Computed values

Compound; Space group; Method; Surface energy of the most stable facet and termination [J/m^2]; Work function ϕ of the energetically favoured termination of the easiest-to-form crystal face [eV]
SrYS2; R-3m; r2SCAN; 0.60; 1.80
thorium monoselenide; No. 221; r2SCAN; 0.68; 3.03
Pt5SnP; P4/mmm; r2SCAN; 0.55; 5.14
PdScSi; No. 62; r2SCAN; 1.45; 3.45
RhTiLa; No. 129; r2SCAN; 0.73; 2.50
Rh4RaGe3; No. 123; r2SCAN; 0.72; 2.37